Within PET-OMAD-S (machine-learned potential), V3Ge in Cmcm is found to have a ΔE_f of -0.32 eV per atom. In the lab, V3Ge (cubic, Pm-3n) shows a formation enthalpy of -141.2 kJ/mol (298 K).
MnMg3O4 in Pmmm was studied in PBEsol, where its bulk modulus K equals 159 GPa.
VLiSe2 in R3m was studied in PBEsol, where its volume equals 16.4 Å^3/atom.
Within MACE-MPA-0 (machine-learned potential), chalcopyrite silver aluminium selenide is found to have a polycrystalline shear modulus in the Voigt-Reuss-Hill approximation of 15.60 GPa, a Young's modulus E in the Hill approximation of 42.44 GPa, a stiffness matrix element C11 of 70.00 GPa, a stiffness matrix element C12 of 46.37 GPa, a stiffness matrix element C13 of 43.11 GPa and a stiffness matrix element C33 of 56.16 GPa.
Y3Pt2Ni3 in P-62m was studied in PBEsol, where its ΔE_f equals -0.71 eV per atom.
Within PBEsol, Sr3Ca5Ni2S12 in R32 is found to have a m_h* (harmonic average over directions) of 0.643 mₑ.
Within PET-OMAD-S+D3(BJ) (machine-learned potential), SnTl4Se8 in R3m (-0.75% uniaxial strain parallel to [0001]) is found to have a volume of 27.0 Å^3/atom.
Within HSE06, CdCu2Sr2O2Se2 in I4/mmm (remark: doubtful: it includes the strain energy of another functional's geometry) is found to have a ΔE_f of -1.42 eV per atom.
Within MACE-MPA-0 (machine-learned potential), Mn2BeSe2Te in P3m1 (remark: not the ground state) is found to have a bulk modulus K of 47 GPa.
Within HSE06, HgCu2SiSeTe3 in Cm (+3% (100) biaxial strain) is found to have a calculated electronic band gap of 0.56 eV.
Within MACE-MPA-0 (machine-learned potential), Ni2PtSc4Ge in R-3m (remark: without LO-TO splitting) is found to have an ω_max(Γ) of 229 cm^-1.
Mg2PbSnSe4 in P2/m (on the lattice of Mg2PbSnS4) was studied in HSE06, where its calculated minimum vertical band gap equals 0.527 eV.